Calculated properties

Formula	Symmetry	Case	Method	Result
monoclinic zirconium dioxide	P2<sub>1</sub>/c	pair made of a Ga-for-Zr substitution and a Si-for-Zr substitution	PBE0	complex binding energy for Ga<sub>Zr</sub> (q = 0) + Si<sub>Zr</sub> (q = 0) -> (Ga<sub>Zr</sub>-Si<sub>Zr</sub>) (q = 0) (positive = bound) 0.95 eV; complex binding energy for Ga<sub>Zr</sub> (q = -1) + Si<sub>Zr</sub> (q = 0) -> (Ga<sub>Zr</sub>-Si<sub>Zr</sub>) (q = -1) (positive = bound) 0.72 eV
Sb2Te2S	R-3m	interstitial H	DD-RSH-CAM	(+/0) donor level above the valence band 0.31 eV; (+/0) donor level below the conduction band 0.00 eV
(110) CuZr<sub>2</sub> surface	I4/mmm	CuZr2 termination above CuZr2	r²SCAN	tensile surface stress τ averaged over in-plane directions 1.7 N/m
(01-12) indium(III) fluoride surface	R-3c	half a layer of F termination above F and In, from the bulk band edges	HSE06	ionisation energy 12.49 eV